Simulation summary

We ran r2SCAN meta-GGA on neutral cadmium on the zinc site (Cd_Zn) (site 3 of 5) in CdMg2O8Zn5 [No. 156] (simulation box of 64 atoms) and found that its mean outward relaxation of the nearest neighbours around the defect is 0.172 Å and its greatest distance moved by any host atom is 0.216 Å.
We ran HSE06 hybrid DFT on the (010) face of Ag5Al [No. 65] (18.1 Å thin film) and found that its work function φ is 4.10 eV.